Computed values

When ZrNbCN (R3m, rhombohedral) is calculated with DFT (PBE), the volume is 11.8 Å³/atom.